{"formula": "V3Zn6Al2Ga", "sg": "C2/m", "xc": "SOGGA11", "density of states within about 0.4 eV of the Fermi energy [states/eV per atom]": 0.466}
{"formula": "SnHgZn2S4", "sg": "Pmm2", "xc": "AM05", "density of states within about 0.4 eV of the Fermi energy [states/eV per atom]": 0.172}